DFT results

DFT-r2SCAN gives monoclinic Ga2Ni4Y2La in C2/m a spectral reflectance R(λ) at 450 nm of 51 %, a spectral reflectance R(λ) at 550 nm of 54 %, a spectral reflectance R(λ) at 633 nm of 56 % and a spectral reflectance R(λ) at 650 nm of 56 %.